DFT results

Compound	Symmetry	Method	Result
CsNbMoO6	P3	r2SCAN meta-GGA	ΔE_hull 74 meV per atom; energy of cohesion 5.77 eV per atom; D_calc 4.30 g cm⁻³
Sr2Ca2Sb2O	I4/mmm, No. 139	r2SCAN+rVV10	ΔE_hull 0.0 meV per atom; energy of cohesion 4.32 eV per atom; D_calc 4.46 g cm⁻³; formation enthalpy with spin-orbit coupling -1.924 eV per atom
RbLiSeF6	P312	r2SCAN meta-GGA	ΔE_hull 100 meV per atom; energy of cohesion 3.48 eV per atom; D_calc 3.18 g cm⁻³
K2TlNpF8	I-4m2, No. 119	r2SCAN meta-GGA	ΔE_hull 49 meV per atom; energy of cohesion 4.47 eV per atom; D_calc 5.28 g cm⁻³; formation enthalpy with spin-orbit coupling -3.202 eV per atom